DFT results

Crystal & Case & Theory & Remark & log10 of the high-pressure-limit rate constant (cm³ molecule⁻¹ s⁻¹) at 100 °C & log10 of the high-pressure-limit rate constant (cm³ molecule⁻¹ s⁻¹) at 200 °C & log10 of the high-pressure-limit rate constant (cm³ molecule⁻¹ s⁻¹) at 300 °C & log10 of the high-pressure-limit rate constant (cm³ molecule⁻¹ s⁻¹) at 400 °C \\
\hline
gas-phase reaction Ru(cyclo[CHCHCHCHN])(EtCp) + SiH(OSiH3)3 → RuH(cyclo[CHCHCHCHN]) + Si(OSiH3)3(cyclo[C(CH2CH3)CHCHCHCH]) & second reactant: a molecular model of a hydride; surface modeled: silica & transition-state theory with Eckart tunneling on PW6B95-D3(BJ)//ωB97X-D3(BJ) & not checked against measurements; in ωB97M-V at 300 °C it's limited by the products' separation, so only an upper bound & -57.1 & -46.9 & -40.2 & -35.5 \\
gas-phase ligand exchange between WH$_{3}$F$_{3}$ and SiH$_{4}$ to form WH$_{4}$F$_{2}$ and SiH$_{3}$F & - & transition-state theory with Eckart tunneling on PBE0-D3(BJ)//ωB97X-D3(BJ) & not checked against measurements & -19.3 & -18.1 & -17.3 & -16.7 \\